First-principles data

Ca₂NbNi₃As₄ (calcium niobium nickel arsenide) (C222, #21), point defect P_As (site 3 of 3), sublattice concentration 1/12; PET-OMAD-S (machine-learned potential); energy of substitution: -0.50 eV